Formula & Symmetry & Case & Functional & Electron affinity [eV] \\
\hline
Mg$_{3}$SSe$_{2}$(10$\bar{1}$0) slab & #164 & t$_{film}$ = 13.1 Å & DFT (PBEsol) & 3.67 \\